[r²SCAN] amorphous Zn49In39Al12 oxide (remark: a learned potential made the glass): static dielectric constant = 13.2
[r²SCAN] a-ITZO (Sn:Zn:In = 61:30:9) (remark: a learned potential made the glass): static dielectric constant = 14.2